Simulation summary

| compound | symmetry | system | theory | remark | total magnetization of the cell [μ_B] | largest atomic spin magnetic moment [μ_B] |
|---|---|---|---|---|---|---|
| Sr3Lu4O9 | #146 | titanium-on-lutetium substitution (Ti_Lu) (site 3 of 4), on 1 of 8 sublattice sites | r²SCAN+rVV10 | - | 1 | 0.718 |
| orthorhombic PVO4 | #63 | neutral phosphorus antisite on the vanadium site (P_V), 36-atom simulation cell | DFT (r2SCAN) | not the ground state | 10 | 1.662 |
| argutite (GeO2) | - | copper-on-germanium substitution (Cu_Ge), on 1 of 8 sublattice sites | DFT (r2SCAN) | doubtful: the moment doesn't fit the electron count, so bands are partly filled on this k-mesh | 0.500 | 0.272 |
| Ru2Ir9Co | P4/mmm | Rh substituting for Co, 1 in 4 | DFT (PBEsol) | doubtful | 2.354 | 0.974 |